DFT results

Formula & Symmetry & Functional & L* & CIELAB a* (+ red, − green) & CIELAB b* & Colour coordinate C* (CIELAB) \\
\hline
SrCuGe$_{2}$ & Cmcm & r2SCAN & 72 & 2 & 2 & 3 \\
Sr$_{2}$PtAu$_{3}$Ge$_{4}$ & P-4m2 & r2SCAN & 78 & -2 & 6 & 6 \\